Simulation summary

CrPd5Te (P4/mmm), S substituting for Te, 1 in 4 | MACE-MPA-0 (machine-learned potential) (remark: not the ground state) | energy of substitution 0.8 eV
triclinic FeCl<sub>3</sub> (P1), Mn substitutional on Fe (Mn<sub>Fe</sub>) (site 1 of 2), 1 in every 8 substituted | HSE06+D3(BJ) (remark: doubtful: it includes the strain energy of another functional's geometry) | energy of substitution -0.1 eV
rhombohedral Sc<sub>3</sub>VRu<sub>4</sub> (R-3m), W substitutional on vanadium (W<sub>V</sub>), 1 in every 4 substituted | BEEF-vdW (remark: doubtful: it includes the strain energy of another functional's geometry) | energy of substitution 0.1 eV
orthorhombic ordered Ga<sub>0.25</sub>Al<sub>0.75</sub>P (Pmm2), Hg substitutional on Al (Hg<sub>Al</sub>) (site 1 of 2), 1 in every 12 substituted | PET-OMat-S (machine-learned potential) | energy of substitution 2.2 eV
Mg3Zn8Al (R3m), Ga substituting for Al, 1 in 4 | PBEsol | energy of substitution -0.1 eV
trigonal ordered Mg<sub>0.25</sub>Cd<sub>0.25</sub>Zn<sub>0.5</sub>Te (P3m1), Se substitutional on Te (Se<sub>Te</sub>) (next to 4 Zn), 1 in every 16 substituted | WC (remark: doubtful: it includes the strain energy of another functional's geometry) | energy of substitution -0.4 eV
weberite-type MgAg<sub>2</sub>GaF<sub>7</sub>, Br substitutional on F (Br<sub>F</sub>) (next to 1 Ga), 1 in every 28 substituted | r2SCAN+D4 | energy of substitution 2.1 eV
tetragonal TaPd (P4/nmm), W substitutional on Ta (W<sub>Ta</sub>), 1 in every 16 substituted | r2SCAN | energy of substitution 1.2 eV
Hf2Rh (Fd-3m), Ta substituting for Hf (6-fold site), 1 in 16 | vdW-DF-cx (remark: doubtful: it includes the strain energy of another functional's geometry) | energy of substitution 0.6 eV
tetragonal TaN (I4<sub>1</sub>md), O substitutional on N (O<sub>N</sub>), 1 in every 18 substituted | optPBE-vdW (remark: doubtful: it includes the strain energy of another functional's geometry) | energy of substitution -0.2 eV
trigonal Pb<sub>2</sub>SnSe<sub>2</sub>Te (P3m1), Cu substitutional on Sn (Cu<sub>Sn</sub>), 1 in every 4 substituted | r2SCAN (remark: doubtful) | energy of substitution 1.1 eV
MgZnMo2N4 (P-3m1), O substituting for N (next to 3 Mg and 3 Mo), 1 in 16 | PBEsol | energy of substitution -1.0 eV